Simulation summary

PdRb₂O₂ (Immm) was studied in r2SCAN, where its lattice constant a equals 3.203 Å, its lattice constant b equals 6.210 Å, its lattice constant c equals 9.029 Å, its density equals 5.720 g/cm³ and its mean distance to the nearest neighbour equals 2.400 Å.
diniobium carbide (Nb₂C) (Pnnm) was studied in r2SCAN, where its lattice constant a equals 4.940 Å, its lattice constant b equals 5.527 Å, its lattice constant c equals 3.078 Å, its density equals 7.817 g/cm³ and its mean distance to the nearest neighbour equals 2.171 Å. When Nb2C (β, hexagonal) is measured, the density is 7.85 g/cm³ (X-ray density).
Within PBEsol, Al₃Co₄Ge (P4/mmm) is found to have a lattice constant a of 2.836 Å, a lattice constant c of 11.32 Å, a density of 7.097 g/cm³, a mean distance to the nearest neighbour of 2.437 Å, a shortest distance from Co to its first shell of neighbours of 2.425 Å and a longest distance from Co to its first shell of neighbours of 2.881 Å.
Within r2SCAN, Pt₂YCa (P4/mmm) (uniaxially strained by +1.5% along [001]) is found to have a lattice constant a of 3.469 Å, a lattice constant c of 7.075 Å, a density of 10.12 g/cm³, a mean distance to the nearest neighbour of 2.987 Å, a shortest distance from Pt to its first shell of neighbours of 2.948 Å and a longest distance from Pt to its first shell of neighbours of 3.805 Å.
Within r2SCAN, Al₅ScN₆ (P3m1) ((0001) plane strained biaxially by +1.5%) is found to have a lattice constant a of 3.210 Å, a lattice constant c of 15.12 Å, a density of 3.248 g/cm³, a mean distance to the nearest neighbour of 1.910 Å, a shortest distance from Al to its first shell of neighbours of 1.884 Å and a longest distance from Al to its first shell of neighbours of 1.934 Å.
SnGeSi4 (P3m1) was studied in r2SCAN, where its lattice constant a equals 4.001 Å, its lattice constant c equals 19.72 Å, its density equals 3.689 g/cm³ and its mean distance to the nearest neighbour equals 2.410 Å.
Zn₂Sn₂AsBiSb₂ (C2) was studied in r2SCAN, where its lattice constant a equals 13.97 Å, its lattice constant b equals 6.245 Å, its lattice constant c equals 6.265 Å, its density equals 6.079 g/cm³, its mean distance to the nearest neighbour equals 2.592 Å and its β of the conventional cell equals 116.5 °.
Within r2SCAN, CoTiSi (P6̄2m) is found to have a lattice constant a of 5.971 Å, a lattice constant c of 3.705 Å, a density of 5.875 g/cm³, a mean distance to the nearest neighbour of 2.398 Å, a shortest distance from Si to its first shell of neighbours of 2.310 Å and a longest distance from Si to its first shell of neighbours of 2.602 Å.
Within r2SCAN, RhIr₅Si₄ (C2/m) is found to have a lattice constant a of 12.33 Å, a lattice constant b of 3.987 Å, a lattice constant c of 6.896 Å, a density of 13.91 g/cm³, a mean distance to the nearest neighbour of 2.411 Å and a β of the conventional cell of 124.0 °.
iron platinum (FePt) (Pmma) was studied in r2SCAN, where its lattice constant a equals 4.330 Å, its lattice constant b equals 2.730 Å, its lattice constant c equals 4.692 Å, its density equals 15.03 g/cm³ and its mean distance to the nearest neighbour equals 2.639 Å. When FePt (tetraferroplatinum, P4/mmm) is measured, the density is 15.07 g/cm³.
Within r2SCAN, AgTaZr (P4/nmm) is found to have a lattice constant a of 3.418 Å, a lattice constant c of 9.852 Å, a density of 10.96 g/cm³ and a mean distance to the nearest neighbour of 2.876 Å.
h-boron nitride (uniaxially strained by +1.5% along [11̄00]) was studied in r2SCAN+rVV10, where its lattice constant a equals 2.527 Å, its density equals 2.306 g/cm³, its mean distance to the nearest neighbour equals 1.448 Å, its shortest distance from B to its first shell of neighbours equals 1.448 Å, its longest distance from B to its first shell of neighbours equals 1.461 Å and its mean transverse strain equals -0.172 %. In the lab, unstrained BN (hexagonal (h-BN), P63/mmc) shows a = 2.504, c = 6.66 Å. In the lab, unstrained BN (layered, graphite-like, P63/mmc) shows a density of 2.25 g/cm³.